Simulation summary

## MoRu<sub>2</sub>Al, film with its surfaces parallel to the (110) planes, about 8 Å thick
MVS results
work function: 4.80 eV